Computed values

We ran r²SCAN+D3(BJ) on LaCaSi<sub>2</sub>(001) surface in Cmcm (thickness t = 16.4 Å) and found that its surface energy γ is 1.20 J/m^2. We ran PET-OMat-S (machine-learned potential) on a neutral Au vacancy (12-fold site) in Sc6Au5Ga in C2/m (36-atom cell, from the pure elements) and found that its defect formation enthalpy ΔH<sub>f</sub> is 2.12 eV. When IrRh2Co5 in C2221 is calculated with DFT (PBEsol), the volume is 11.7 Å³ per atom. When indium on the tin site (In<sub>Sn</sub>) in Hg<sub>3</sub>SnSe<sub>4</sub> in I-42m (1/4 substitution) is calculated with r2SCAN meta-GGA, the substitution energy E<sub>sub</sub> is -0.82 eV.